Crystal & Symmetry & Theory & Result \\
\hline
Pd9BaGe2 & I41/amd & r²SCAN & plasma frequency 2.79 eV; rms Fermi velocity 3.80 ×10⁵ m/s; resistivity times mean free path 25.5 ×10⁻¹⁶ Ω m²; lowest plasma frequency 2.76 eV; highest plasma frequency 2.83 eV; resistivity times mean free path along best axis 24.7 ×10⁻¹⁶ Ω m² \\
AlNi9Nb2 & P4/mmm & r²SCAN & plasma frequency 2.32 eV; rms Fermi velocity 1.86 ×10⁵ m/s; resistivity times mean free path 19.6 ×10⁻¹⁶ Ω m²; lowest plasma frequency 1.79 eV; highest plasma frequency 2.55 eV; resistivity times mean free path along best axis 15.7 ×10⁻¹⁶ Ω m² \\
Al3Cu2La2 & C2/m & r²SCAN & plasma frequency 3.47 eV; rms Fermi velocity 4.18 ×10⁵ m/s; resistivity times mean free path 18.7 ×10⁻¹⁶ Ω m²; lowest plasma frequency 2.97 eV; highest plasma frequency 3.74 eV; resistivity times mean free path along best axis 16.0 ×10⁻¹⁶ Ω m² \\
Ag2RhY & I4/mmm & r²SCAN & plasma frequency 4.35 eV; rms Fermi velocity 6.60 ×10⁵ m/s; resistivity times mean free path 17.9 ×10⁻¹⁶ Ω m²; lowest plasma frequency 4.10 eV; highest plasma frequency 4.81 eV; resistivity times mean free path along best axis 14.0 ×10⁻¹⁶ Ω m² \\
MgLa2S3 & P-3m1 & r²SCAN & plasma frequency 3.15 eV; rms Fermi velocity 5.74 ×10⁵ m/s; resistivity times mean free path 31.3 ×10⁻¹⁶ Ω m²; lowest plasma frequency 0.65 eV; highest plasma frequency 3.83 eV; resistivity times mean free path along best axis 21.2 ×10⁻¹⁶ Ω m² \\
Al6PdRh5 & Immm & r²SCAN & plasma frequency 4.45 eV; rms Fermi velocity 4.62 ×10⁵ m/s; resistivity times mean free path 15.1 ×10⁻¹⁶ Ω m²; lowest plasma frequency 4.14 eV; highest plasma frequency 4.69 eV; resistivity times mean free path along best axis 12.5 ×10⁻¹⁶ Ω m² \\
AuPd4La & Cmmm & r²SCAN & plasma frequency 3.98 eV; rms Fermi velocity 4.81 ×10⁵ m/s; resistivity times mean free path 17.0 ×10⁻¹⁶ Ω m²; lowest plasma frequency 3.72 eV; highest plasma frequency 4.33 eV; resistivity times mean free path along best axis 14.5 ×10⁻¹⁶ Ω m² \\
AlCu5Y6 & Cmmm & r²SCAN & plasma frequency 3.29 eV; rms Fermi velocity 4.01 ×10⁵ m/s; resistivity times mean free path 19.1 ×10⁻¹⁶ Ω m²; lowest plasma frequency 3.15 eV; highest plasma frequency 3.37 eV; resistivity times mean free path along best axis 18.4 ×10⁻¹⁶ Ω m² \\
HfZr5 & P-62m & r²SCAN & plasma frequency 3.60 eV; rms Fermi velocity 3.99 ×10⁵ m/s; resistivity times mean free path 16.2 ×10⁻¹⁶ Ω m²; lowest plasma frequency 3.48 eV; highest plasma frequency 3.83 eV; resistivity times mean free path along best axis 12.8 ×10⁻¹⁶ Ω m² \\
Ti6GaGe & P-6m2 & r²SCAN & plasma frequency 2.42 eV; rms Fermi velocity 2.54 ×10⁵ m/s; resistivity times mean free path 23.3 ×10⁻¹⁶ Ω m²; lowest plasma frequency 2.17 eV; highest plasma frequency 2.84 eV; resistivity times mean free path along best axis 16.7 ×10⁻¹⁶ Ω m² \\
CoGd2Si2 & C2/m & r²SCAN & plasma frequency 2.22 eV; rms Fermi velocity 2.48 ×10⁵ m/s; resistivity times mean free path 27.3 ×10⁻¹⁶ Ω m²; lowest plasma frequency 1.66 eV; highest plasma frequency 2.79 eV; resistivity times mean free path along best axis 18.7 ×10⁻¹⁶ Ω m² \\
InPtPdBa6 & P312 & r²SCAN & plasma frequency 1.68 eV; rms Fermi velocity 2.96 ×10⁵ m/s; resistivity times mean free path 53.9 ×10⁻¹⁶ Ω m²; lowest plasma frequency 1.58 eV; highest plasma frequency 1.87 eV; resistivity times mean free path along best axis 42.5 ×10⁻¹⁶ Ω m² \\
Mn3FeAs2 & Ibam & r²SCAN & plasma frequency 2.20 eV; rms Fermi velocity 3.00 ×10⁵ m/s; resistivity times mean free path 32.8 ×10⁻¹⁶ Ω m²; lowest plasma frequency 1.19 eV; highest plasma frequency 2.59 eV; resistivity times mean free path along best axis 23.8 ×10⁻¹⁶ Ω m² \\
Pd6Ni2Co & Fmmm & r²SCAN & plasma frequency 6.19 eV; rms Fermi velocity 5.04 ×10⁵ m/s; resistivity times mean free path 8.14 ×10⁻¹⁶ Ω m²; lowest plasma frequency 5.96 eV; highest plasma frequency 6.38 eV; resistivity times mean free path along best axis 7.56 ×10⁻¹⁶ Ω m² \\
Pt2TiMgSr & I-4m2 & r²SCAN & plasma frequency 2.76 eV; rms Fermi velocity 2.84 ×10⁵ m/s; resistivity times mean free path 19.5 ×10⁻¹⁶ Ω m²; lowest plasma frequency 2.35 eV; highest plasma frequency 2.94 eV; resistivity times mean free path along best axis 17.1 ×10⁻¹⁶ Ω m² \\
Zr2Mo & C2/m & r²SCAN & plasma frequency 4.42 eV; rms Fermi velocity 3.76 ×10⁵ m/s; resistivity times mean free path 10.3 ×10⁻¹⁶ Ω m²; lowest plasma frequency 3.48 eV; highest plasma frequency 4.85 eV; resistivity times mean free path along best axis 8.56 ×10⁻¹⁶ Ω m² \\
La2Pd6SbP & Pmmn & r²SCAN & plasma frequency 2.86 eV; rms Fermi velocity 4.21 ×10⁵ m/s; resistivity times mean free path 27.1 ×10⁻¹⁶ Ω m²; lowest plasma frequency 2.75 eV; highest plasma frequency 3.01 eV; resistivity times mean free path along best axis 25.1 ×10⁻¹⁶ Ω m² \\
Ag2RuLa8N & P-1 & r²SCAN & plasma frequency 1.89 eV; rms Fermi velocity 2.08 ×10⁵ m/s; resistivity times mean free path 30.6 ×10⁻¹⁶ Ω m²; lowest plasma frequency 1.69 eV; highest plasma frequency 2.09 eV; resistivity times mean free path along best axis 25.9 ×10⁻¹⁶ Ω m² \\
AlNi6Mn & P4/mmm & r²SCAN & plasma frequency 5.14 eV; rms Fermi velocity 4.60 ×10⁵ m/s; resistivity times mean free path 10.1 ×10⁻¹⁶ Ω m²; lowest plasma frequency 5.13 eV; highest plasma frequency 5.15 eV; resistivity times mean free path along best axis 10.0 ×10⁻¹⁶ Ω m² \\
Ca4Pd2N & I4/mmm & r²SCAN & plasma frequency 2.98 eV; rms Fermi velocity 4.09 ×10⁵ m/s; resistivity times mean free path 26.7 ×10⁻¹⁶ Ω m²; lowest plasma frequency 2.21 eV; highest plasma frequency 3.29 eV; resistivity times mean free path along best axis 22.5 ×10⁻¹⁶ Ω m² \\
Ag4MgSr2Ge3 & P-4m2 & r²SCAN & plasma frequency 4.28 eV; rms Fermi velocity 5.96 ×10⁵ m/s; resistivity times mean free path 17.4 ×10⁻¹⁶ Ω m²; lowest plasma frequency 3.79 eV; highest plasma frequency 4.50 eV; resistivity times mean free path along best axis 15.7 ×10⁻¹⁶ Ω m² \\
SnRuVTi & F-43m & r²SCAN & plasma frequency 0.38 eV; rms Fermi velocity 1.75 ×10⁵ m/s; resistivity times mean free path 651 ×10⁻¹⁶ Ω m²; spin polarisation of current 31 % \\
PtPd2CuO6 & Cmmm & r²SCAN+U & plasma frequency 1.72 eV; rms Fermi velocity 2.88 ×10⁵ m/s; resistivity times mean free path 51.1 ×10⁻¹⁶ Ω m²; lowest plasma frequency 0.69 eV; highest plasma frequency 2.60 eV; resistivity times mean free path along best axis 24.5 ×10⁻¹⁶ Ω m² \\
Sc2Pd2Ga3 & C2/m & r²SCAN & plasma frequency 4.02 eV; rms Fermi velocity 4.41 ×10⁵ m/s; resistivity times mean free path 15.5 ×10⁻¹⁶ Ω m²; lowest plasma frequency 2.90 eV; highest plasma frequency 4.51 eV; resistivity times mean free path along best axis 11.7 ×10⁻¹⁶ Ω m² \\
Mo5Ta3 & Immm & r²SCAN & plasma frequency 6.68 eV; rms Fermi velocity 7.99 ×10⁵ m/s; resistivity times mean free path 9.22 ×10⁻¹⁶ Ω m²; lowest plasma frequency 5.48 eV; highest plasma frequency 7.22 eV; resistivity times mean free path along best axis 7.91 ×10⁻¹⁶ Ω m² \\
W3Ge & Pm-3n & r²SCAN & plasma frequency 5.90 eV; rms Fermi velocity 6.93 ×10⁵ m/s; resistivity times mean free path 9.97 ×10⁻¹⁶ Ω m² \\
Sc3ZrTi & Amm2 & r²SCAN & plasma frequency 2.28 eV; rms Fermi velocity 2.32 ×10⁵ m/s; resistivity times mean free path 23.4 ×10⁻¹⁶ Ω m²; lowest plasma frequency 1.47 eV; highest plasma frequency 2.94 eV; resistivity times mean free path along best axis 14.9 ×10⁻¹⁶ Ω m² \\
Ba5Al2Ge7 & C2/m & r²SCAN & plasma frequency 1.46 eV; rms Fermi velocity 2.71 ×10⁵ m/s; resistivity times mean free path 67.8 ×10⁻¹⁶ Ω m²; lowest plasma frequency 1.29 eV; highest plasma frequency 1.75 eV; resistivity times mean free path along best axis 52.7 ×10⁻¹⁶ Ω m² \\
Fe5MoTi2B2 & P4/mbm & r²SCAN & plasma frequency 1.02 eV; rms Fermi velocity 2.29 ×10⁵ m/s; resistivity times mean free path 113 ×10⁻¹⁶ Ω m²; lowest plasma frequency 0.96 eV; highest plasma frequency 1.05 eV; resistivity times mean free path along best axis 106 ×10⁻¹⁶ Ω m² \\
SnTi3C2 MAX phase & P63/mmc & r²SCAN & plasma frequency 4.03 eV; rms Fermi velocity 4.89 ×10⁵ m/s; resistivity times mean free path 16.5 ×10⁻¹⁶ Ω m²; lowest plasma frequency 3.57 eV; highest plasma frequency 4.24 eV; resistivity times mean free path along best axis 15.3 ×10⁻¹⁶ Ω m² \\
Sr3Si5 & P-62m & r²SCAN & plasma frequency 2.51 eV; rms Fermi velocity 4.27 ×10⁵ m/s; resistivity times mean free path 35.8 ×10⁻¹⁶ Ω m²; lowest plasma frequency 2.42 eV; highest plasma frequency 2.68 eV; resistivity times mean free path along best axis 31.6 ×10⁻¹⁶ Ω m² \\
HfSc2S4 & Cmmm & r²SCAN & plasma frequency 4.19 eV; rms Fermi velocity 5.62 ×10⁵ m/s; resistivity times mean free path 16.7 ×10⁻¹⁶ Ω m²; lowest plasma frequency 3.86 eV; highest plasma frequency 4.64 eV; resistivity times mean free path along best axis 14.2 ×10⁻¹⁶ Ω m² \\